Task: estimate the DFT-PBEsol result for Al3Sc (Pm-3m) (L12 structure, in shear on (001) along [100], other stresses relaxed).
Answer: shear component of the Cauchy stress at an imposed shear strain of 1.4% 1.13 GPa, shear component of the Cauchy stress at an imposed shear strain of 3.5% 2.75 GPa, shear component of the Cauchy stress at an imposed shear strain of 7% 5.17 GPa, shear component of the Cauchy stress at an imposed shear strain of 10.5% 7.24 GPa, shear component of the Cauchy stress at an imposed shear strain of 14% 8.25 GPa and shear component of the Cauchy stress at an imposed shear strain of 17.5% 8.93 GPa

Q: What does DFT-PBEsol give for titanium nitride (TiN) (Fm-3m) (pure shear stress on the (111) plane in the [1-10] direction) (remark: past the first instability in r2SCAN)?
A: The shear component of the Cauchy stress at an imposed shear strain of 21% is 34.8 GPa, the shear component of the Cauchy stress at an imposed shear strain of 24.5% is 36.1 GPa, the shear component of the Cauchy stress at an imposed shear strain of 28% is 36.0 GPa and the shear component of the Cauchy stress at an imposed shear strain of 31.5% is 34.1 GPa.

Task: estimate the DFT-PBEsol result for ruthenium monosilicide (RuSi) (Pm-3m) (pure shear stress on the (112) plane in the [-1-11] direction).
Answer: shear component of the Cauchy stress at an imposed shear strain of 1.4% 1.80 GPa, shear component of the Cauchy stress at an imposed shear strain of 3.5% 4.72 GPa, shear component of the Cauchy stress at an imposed shear strain of 7% 9.94 GPa, shear component of the Cauchy stress at an imposed shear strain of 10.5% 14.5 GPa and shear component of the Cauchy stress at an imposed shear strain of 14% 17.2 GPa

Task: estimate the DFT-r2SCAN result for Mo3Al (Pm-3n) (Cr3Si structure, sheared on the (011) plane in the [100] direction, all other stresses zero).
Answer: shear component of the Cauchy stress at an imposed shear strain of 21% 20.5 GPa, shear component of the Cauchy stress at an imposed shear strain of 24.5% 22.6 GPa, shear component of the Cauchy stress at an imposed shear strain of 28% 24.0 GPa, shear component of the Cauchy stress at an imposed shear strain of 31.5% 24.6 GPa and shear component of the Cauchy stress at an imposed shear strain of 35% 23.9 GPa

Q: What does DFT-PBEsol give for tantalum trialuminide (TaAl3) (I4/mmm) (D022 structure, shear on the (001) plane in the [110] direction, remaining stresses relaxed to zero) (remark: past the first instability in r2SCAN)?
A: The shear component of the Cauchy stress at an imposed shear strain of 21% is 16.3 GPa, the shear component of the Cauchy stress at an imposed shear strain of 24.5% is 16.6 GPa, the shear component of the Cauchy stress at an imposed shear strain of 28% is 16.4 GPa, the shear component of the Cauchy stress at an imposed shear strain of 31.5% is 16.2 GPa and the shear component of the Cauchy stress at an imposed shear strain of 35% is 15.8 GPa.

Task: estimate the RPBE result for indium phosphide (InP) (P6_3mc) (wurtzite phase, under pure shear stress on the (0001) plane in the [1-100] direction).
Answer: shear component of the Cauchy stress at an imposed shear strain of 1.4% 0.36 GPa, shear component of the Cauchy stress at an imposed shear strain of 3.5% 0.89 GPa, shear component of the Cauchy stress at an imposed shear strain of 7% 1.75 GPa, shear component of the Cauchy stress at an imposed shear strain of 10.5% 2.56 GPa, shear component of the Cauchy stress at an imposed shear strain of 14% 3.29 GPa and shear component of the Cauchy stress at an imposed shear strain of 17.5% 3.93 GPa

Q: What does DFT-r2SCAN give for nickel monoaluminide (NiAl) (Pm-3m) ((110)[001] shear test under a steady hydrostatic tensile preload of 2 GPa, otherwise free to deform, stress and strain zeroed after preloading)?
A: The shear component of the Cauchy stress at an imposed shear strain of 1.4% is 1.79 GPa, the shear component of the Cauchy stress at an imposed shear strain of 3.5% is 4.45 GPa, the shear component of the Cauchy stress at an imposed shear strain of 7% is 8.66 GPa, the shear component of the Cauchy stress at an imposed shear strain of 10.5% is 12.3 GPa, the shear component of the Cauchy stress at an imposed shear strain of 14% is 15.1 GPa and the shear component of the Cauchy stress at an imposed shear strain of 17.5% is 16.8 GPa.

Task: estimate the r²SCAN+rVV10 result for carbon (C) (P6_3/mmc) (graphitic phase, sheared on the (10-10) plane in the [-12-10] direction, remaining stresses zero) (remark: past the first instability in r2SCAN+rVV10).
Answer: shear component of the Cauchy stress at an imposed shear strain of 21% 88.9 GPa, shear component of the Cauchy stress at an imposed shear strain of 24.5% 100.4 GPa, shear component of the Cauchy stress at an imposed shear strain of 25.4% 102.7 GPa, shear component of the Cauchy stress at an imposed shear strain of 26.2% 105.3 GPa, shear component of the Cauchy stress at an imposed shear strain of 28% 109.9 GPa and shear component of the Cauchy stress at an imposed shear strain of 31.5% 113.5 GPa

Task: estimate the RPBE result for BAs (F-43m) (in shear on (110) along [1-10], other stresses relaxed).
Answer: shear component of the Cauchy stress at an imposed shear strain of 1.4% 1.41 GPa, shear component of the Cauchy stress at an imposed shear strain of 3.5% 3.50 GPa, shear component of the Cauchy stress at an imposed shear strain of 7% 6.92 GPa, shear component of the Cauchy stress at an imposed shear strain of 10.5% 10.2 GPa, shear component of the Cauchy stress at an imposed shear strain of 14% 13.2 GPa and shear component of the Cauchy stress at an imposed shear strain of 17.5% 15.6 GPa